DFT results

When an oxygen vacancy close to the Si(001)–SiO₂ interface in structural model 3 (d = 4.2 Å from interface 1 into a-SiO₂, local coordination 2 × Si) is calculated with TASK (remark: one site in one model; shallow levels aren't counted), the equilibrium charge state for any Fermi level position in the Si gap is 0.00 e.

When a polar tetragonal (P4mm) BaTiO₃(001) slab between the (001) faces of two short-circuited platinum electrodes (BaO-terminated film, 17 cation planes, fcc Pt electrodes clamped to the film lattice, abrupt monodomain model, top interface with a full layer of Ca on the outermost cation sites, polarization pointing into the bottom interface) is calculated with PBEsol on r²SCAN+rVV10 geometries (remark: not checked against measurements), the out-of-plane electric field in the film (negative when opposite to the polarization) is 0.6 MV/cm.

When an N atom (bonded to 2 C, and to Si of the surface) of intact adsorbed pyridine on 4H-SiC (11-20), clean (adsorbate coverage of 0.93 per nm²) is calculated with HSE06 ΔSCF on r²SCAN+rVV10 geometries, the N 1s BE (vs. E_vac of the adsorbate-free surface, one-point calibration to experiment) is 402.94 eV.

We ran DD-PBE0 on HSE06 geometries on Cl on O's site next to Sr on Zr's site in monoclinic ZrO2 [P21/c] (charge -2, spin 1/2, on the O site with 3 Zr at a mean 2.09 Å, about C1 symmetry, nucleus: O with 4 Zr at 2.11 to 2.40 Å, 2.14 Å from the atom with the most spin) and found that its isotropic hyperfine parameter a for ¹⁷O is 2.43 MHz, its ¹⁷O anisotropic hfi parameter (A∥ − a)/2 is -5.77 MHz, its ¹⁷O NQCC is 0.62 MHz and its ∫(ρ↑ − ρ↓) dV over the atom's Voronoi cell is 0.065 electrons.

When the band of the torsion of NH2 bonded to Al (mixed with the wag of NH2 bonded to Al; one mode per cell) at the reacting site after the step N-H* + N-Hf(NH2)3* → (N)2Hf(NH2)2* + NH3 (earlier: HfCl4 binds at N-H and loses Cl as HCl, then NH3 replaces the grafted group's Cl with NH2, releasing HCl (three times)) on AlN(10-10), with one NH2 on each top Al and one H on each top N (0.9 nm² cell) is calculated with rev-vdW-DF2 (remark: the product may have lower forms; less sure, as it couples to atoms that were held), the ν̃_harm is 580 cm-1.

We ran r²SCAN on an O vacancy with added 2 H near the interface of SiO2 on the polar faces of 4H-SiC (model 3) (0.8 Å inside the amorphous SiO₂ layer from interface 1, which it forms with the Si face ((0001)) of 4H-SiC) (remark: one site in one model; this method missed its lab check) and found that its Si-H bond distance, charge state 0 is 1.458 Å, its harmonic Si-H stretch frequency at charge 0 is 2360 cm-1, its anharmonic Si–H stretch-mode frequency at charge state 0 is 2298 cm-1, its harmonic Si–deuterium stretch wavenumber, q = 0 is 1698 cm-1 and its anharmonic stretch wavenumber of the Si-D bond, charge 0 is 1666 cm-1.

When H transport along the Σ5 (001) twist grain boundary in fcc Rh is calculated with RPBE (remark: the same calculation in r2SCAN missed its lab check), the migration activation energy E_m of the H interstitial along [310] is 0.23 eV and the migration activation energy E_m of the H interstitial along [-130] is 0.23 eV.

We ran r²SCAN+rVV10 on the band of the Ge-H stretch of GeH bonded to three Ge (one mode per cell) at the reacting site after the step AsH3(g) → AsH2* + H* (at the two atoms of one dimer (bare Ge and bare Ge)) on clean Si(001)-2×1, with its top two layers of Ge (cell area 2.4 nm²) (remark: not checked against measurements; the product may have lower forms) and found that its absolute IR intensity A per cell (E-field perpendicular to the surface) is 18 km/mol.

We ran r²SCAN molecular dynamics on the recoil ejection of HfBr from the surface of (-111) facet of monoclinic HfO₂ with an added HBr loading of 0.8 per nm² on the formerly bare surface (one trajectory at a recoil energy of 22.89 eV, collective outward-normal kick to HfBr including bridging ligands, 6 Hf-O and 2 Br-Hf surface bonds, Hf 2.03 Å below the highest atom, 1.31 nm² cell, 0 K) and found that its rise in potential energy 13.3 fs into the simulation is 1.98 eV, its rise in potential energy 26.8 fs into the simulation is 4.46 eV, its rise in potential energy 40.3 fs into the simulation is 6.34 eV, its rise in potential energy 56.8 fs into the simulation is 8.68 eV, its rise in potential energy 74.8 fs into the simulation is 10.22 eV and its rise in potential energy 94.3 fs into the simulation is 11.61 eV.

When an ordered monolayer of the amine C8H19N (R-NH2 → RNH2*, R = octyl) on pristine NiAl(110) is calculated with rev-vdW-DF2 (remark: not checked against measurements; a small difference, which magnifies errors), the energy change per molecule added on taking the packing density from 3.46 to 4.33 per nm² (negative if energy is released) is -1.2 eV.

When Hf₀.₅Zr₀.₅O₂ with the monoclinic P21/c structure, Tm acceptors on 6.25% of the cation sublattice, O-site vacancies (1.56%) providing charge compensation (fully relaxed Hf₁₅Zr₁₅Tm₂O₆₃ supercell, one special quasi-random structure) is calculated with r²SCAN+rVV10, the mean static dielectric constant at fixed strain is 18.0, the lowest principal static dielectric constant at constant strain is 15.2, the intermediate principal low-frequency dielectric constant at constant strain, ionic plus electronic is 18.7 and the maximum principal static dielectric constant, strain-clamped is 20.1.

When interstitial Fe in wurtzite GaN [P63mc] (net spin 4 μB at charge +2 and 3 μB at charge +1) is calculated with DD-r²SCAN + one-dimensional multiphonon theory with HSE06 coupling (remark: from an extrapolated curve; such values missed their lab check badly, and real capture can be far faster), the direct multiphonon-emission cross section for valence-band hole capture at room temperature, q = +1 is 2e-24 cm².

We ran LAK on r²SCAN geometries on a Zn atom (neighbours O at 1.87, 1.92 and 2.00 Å; nearest metal Ga at 2.64 Å; 4.89 Å from the defect) at an O vacancy holding one H (charge 0; as H on metal; the missing O was bonded to 2 Ga and 2 Zn; nearest metals Ga at 1.8 Å, Zn at 1.8 Å, Zn at 2.5 Å, Ga at 2.6 Å and Zn at 3.3 Å) in amorphous In-Ga-Zn oxide (In:Ga:Zn = 1:1:4) (remark: a learned potential made the glass; it may ionize in a larger cell; this form is never the stable one in HSE06) and found that its s contribution to the local spin moment in the PAW sphere is 0.023 electrons, its atomic p spin population (PAW sphere) is 0.039 electrons and its net spin of d character in the atom's projector augmented-wave sphere is 0.021 electrons.

When SiI4 adsorbed on Si/Ti-terminated Ti5Si3(0001) is calculated with rev-vdW-DF2 (remark: this method missed its lab check on binding energies; the program warned about an electronic state; some starts fell apart, so it may be short-lived), the harmonic Gibbs free energy of adsorption at 10 Pa and 200 °C is -1.00 eV, the harmonic Gibbs free energy of adsorption at 10 Pa and 300 °C is -0.75 eV and the harmonic Gibbs free energy of adsorption at 10 Pa and 400 °C is -0.49 eV.

When a random O atom in amorphous indium gallium zinc oxide with an atomic ratio of In:Ga:Zn = 1:1:2 (pristine) is calculated with r²SCAN with half a core hole (remark: such values missed their lab check; a learned potential made the glass), the onset energy of oxygen K-shell absorption (0.25 Mb crossing, 1 eV spectral broadening, calibrated with the measured ZnO peak, average of the 3 atoms with bonds to 1 In and 2 Zn) is 531.34 eV, the onset energy of oxygen K-shell absorption (0.25 Mb crossing, 1 eV spectral broadening, calibrated with the measured ZnO peak, average of the 9 atoms with bonds to 1 In and 3 Zn) is 531.93 eV, the mean O K-edge absorption onset over the 3 sites bonded to 4 Zn (cross-section threshold 0.25 Mb, 1 eV broadening, calibrated to the measured ZnO peak) is 532.10 eV, the centroid of the O K-edge X-ray absorption spectrum between 528 and 548 eV, broadened by 1 eV, aligned to the experimental peak of ZnO and averaged over 64 sites is 538.84 eV, the O K-edge XANES centroid energy (min. of 64 sites, range 528–548 eV, broadening 1 eV, calibrated to the expt. ZnO peak) is 538.19 eV and the max E_centroid across 64 sites for O K-edge XAS (528–548 eV, 1 eV broadening, calibrated on the measured ZnO peak) is 539.61 eV.

When Ti substituting for Ni at the Σ5 (210)[001] symmetric tilt grain boundary in fluorite NiSi2 (substituting on the most open Ni site, one solute atom per 1.30 nm²) is calculated with r²SCAN (remark: not checked against measurements), the segregation energy from its most stable form, off the lattice sites beside an empty Ni site, in bulk NiSi2 (negative if bound) is -2.05 eV.

When the aqueous cleavage of the Si-N bond of Si(NH2)2(OH)-N(SiH3)2 (a cluster model of silicon nitride) by H2F3⁻ (3 further explicit waters, etchant at 1 mol/L, associative path) is calculated with PBE0-D3(BJ)/SMD//B3LYP-D4 (remark: this method missed its lab check; in ωB97M-V/SMD it lies below a neighboring minimum, so is no barrier from that side), the G(TS4) − G(separated reactants) for H transfer at 25 °C is -3.9 kJ/mol and the G(TS5) − G(separated reactants) for H transfer at 25 °C is -2.7 kJ/mol.

We ran HSE06 on an O atom (bonded to 4 Ga at 1.93 to 2.07 Å; 4.6 Å from the defect's centre; 1.6 Å into the β-Ga2O3 from the interface) at an O vacancy (charge +2; 6.0 Å into the β-Ga2O3 from the interface) in a stack of amorphous Al₂O₃ film on a β-Ga₂O₃(-201) substrate (remark: one small model of the interface; the glass has partly ordered) and found that its IAO-derived net atomic charge q(O) in the ground state is -0.75 e.

We ran PBEsol on a single Mo adatom at a close-packed step of Pd(100) (remark: the adatom is metastable, as it's lower once it enters or rearranges the surface) and found that its distance to the nearest Pd atom at the step's foot is 2.39 Å, its q_B at the foot of the step is 0.93 e and its magnitude of the Hirshfeld-partitioned spin moment at the step foot is 0.44 μB.

When vacancy-assisted Sb migration in rhenium (Re) [P6₃/mmc, hexagonal] (substitutional on the Re site, paired with V_Re) is calculated with optB86b-vdW on r²SCAN geometries (remark: not checked against measurements), the migration energy along [001] is 2.06 eV, the upper bound on the migration barrier for three-dimensional diffusion is 2.09 eV, the highest saddle-point energy for solute jumps, relative to the most stable solute–vacancy pair is 0.92 eV and the E_b(solute–vacancy), with E_b > 0 for attraction is 0.66 eV.

We ran r²SCAN+rVV10 on the band of the Si-O stretch of OH bonded to Si (mixed with the Si-O stretch of O bonded to Ru and Si; the higher in wavenumber of 2 such; one mode per cell) at the reacting site before the step O-H* + O-Ru(EtCp)* → (O)2Ru* + EtCpH (earlier: Ru(EtCp)(dmpd) binds at O-H and loses dmpd as Hdmpd; dmpd = 2,4-dimethylpentadienyl) on a-SiO₂ surface at a coverage of 4.1 OH/nm² (cell area 1.5 nm²) (remark: not checked against measurements; one small patch, and a learned potential made the glass) and found that its absolute IR intensity A per cell (E-field perpendicular to the surface) is 110 km/mol.

We ran PBEsol on rescaled r²SCAN geometries on an isolated [110] wire in vacuum, 0.87 nm in diameter, of trimolybdenum silicide (Mo₃Si) [Pm-3n, cubic] (28-atom Mo₂₁Si₇ repeat unit) (remark: not checked against measurements) and found that its E − E_bulk per atom at 0 K is 1.345 eV atom⁻¹ and its excess energy per unit nominal surface area at 0 K is 3.24 J m⁻².

When a ferroelectric Pca2_1 Hf₀.₅Zr₀.₅O₂(001) film sandwiched between Ti-terminated TiN(111) electrodes under short-circuit conditions (8 cation planes thick, ordered alloy, rock-salt TiN strained to fit the film, abrupt single-domain model, polarization counted from cubic fluorite, with Hf in place of all the outermost cations at its top interface, polarized away from the top interface) is calculated with r²SCAN+rVV10 (remark: not checked against measurements; the film became distorted at an interface), the out-of-plane polarization P_z of the film's central structure, evaluated at zero field with cubic fluorite as the reference is 50.9 μC/cm², the electric displacement field at the center of the film is 49.7 μC/cm², the mid-film ε_⊥ (vs. bulk clamped to the film's in-plane lattice) is 0.2 % and the bulk value of the average out-of-plane cation–anion polar shift is 0.29 Å.

When an O atom (bonded to 2 In and 1 Zn at 1.85 to 2.16 Å) in amorphous indium gallium zinc oxide with an atomic ratio of In:Ga:Zn = 2:3:1 (no defects, quench #6) is calculated with LAK on r²SCAN geometries (remark: such values missed their lab check; a learned potential made the glass), the C_Q (e²qQ/h) of ¹⁷O is 4.77 MHz.